DFT results

compound, symmetry, method, remark, heat of formation [eV/atom]
NaZnBi, No. 129, DFT (LDA), -, -0.15
TiVCSi, No. 164, AM05, -, -0.75
Mg4CuSe5, No. 71, MACE-MPA-0 (machine-learned potential), -, -0.96
Hf3Zr2TaN6, No. 156, rSCAN, doubtful: it includes the strain energy of another functional's geometry, -1.84
Rb2MnFeC6N6, Fm-3m, mBEEF, doubtful: it includes the strain energy of another functional's geometry, -0.31
MgCd2SSe2, No. 8, SCAN, doubtful: it includes the strain energy of another functional's geometry, -0.99
MoAg, No. 221, DFT (LDA), -, 0.93
CoGaAl, P42/mmc, LAK, doubtful: it includes the strain energy of another functional's geometry, -0.17
Zn2SSe, Pm, PBEsol+D3(BJ), doubtful: it includes the strain energy of another functional's geometry, -0.72
KAgO2, No. 63, DFT-r2SCAN, -, -0.82
CrSn, No. 198, MACE-MPA-0 (machine-learned potential), not the ground state, 0.34
Ba2Cu2Cd2Te5, No. 12, r2SCAN+D3(BJ)-ATM, -, -0.93
FeRu5Sn6, C2/m, DFT-HSE06, -, -0.19
Ta2Sn3S10, No. 164, HSE06+D3(BJ), doubtful: it includes the strain energy of another functional's geometry, -0.79
VNi2Si3, No. 72, SevenNet-l3i5 (machine-learned potential), -, -0.29
UPtSn, No. 189, PET-OMat-S (machine-learned potential), -, -0.50
Zr4FeCo, No. 97, MS2, -, -0.19
La2S2HF, No. 40, DFT-PBEsol, -, -2.40
Sc2InO, No. 166, DFT-r2SCAN, -, -1.84
Nb2TaVSn4Sb4, No. 107, DFT-PBEsol, -, -0.09
Ba2BO3Br, P321, WC, doubtful: it includes the strain energy of another functional's geometry, -2.66
La2Zn5In3, P-4m2, DFT-PBEsol, -, -0.35
MoRu2Co, No. 25, optB88-vdW, doubtful: it includes the strain energy of another functional's geometry, 0.00
ZrNb3Ru, R3m, DFT-HSE06, doubtful: it includes the strain energy of another functional's geometry, -0.17